- monoclinic SrZrSiO₅ (C2/c): DFT (r2SCAN) electric field gradient Vzz at Sr 12.4 ×10²¹ V/m², ηQ(Sr) 0.87, size of the Sr NMR quadrupolar coupling CQ 91.5 MHz, highest NQR transition frequency for Sr 14.3 MHz, electric field gradient Vzz at Zr -18.3 ×10²¹ V/m², ηQ(Zr) 0.32
- monoclinic BaScBi₂ (C2/m): r²SCAN+rVV10 NN Sc–Bi separation 2.93 Å, NN Ba–Bi separation 3.44 Å